Simulation summary

r2SCAN meta-GGA gives Be2AlVO6 in Cm a magnetic moment per atom of 0.0 μ_B/atom. phonons at Γ and the response to a field (r2SCAN+U) predicts that Cu2GeO3 in Cmc2_1 (temperature: 600, bands: hse06, carriers: holes, doping: 19) has a static dielectric constant used in AMSET of 6.7 and an effective polar phonon frequency in energy units of 41 meV. r2SCAN meta-GGA gives the CaMnSb3(121) surface in Pbcm a surface energy of 0.6 J m⁻². vdW-DF-cx predicts that rhodium ditelluride in C2/m has a magnetic moment per atom of 0.0 μ_B/atom.